Crystal, Symmetry, System, Functional, Result
β-Si3N4, P63/m, "interstitial C, charge +3, Cs symmetry", DFT (r2SCAN), average C–N bond length over 3 bonds to the defect C 1.433 Å; net spin magnetic moment 1 Bohr magnetons
h-BN, No. 194, "C-for-B substitution (C_B), at the measured lattice, charge +1, D3h symmetry", hybrid DFT (HSE06), average C–N bond length over 3 bonds to the defect C 1.368 Å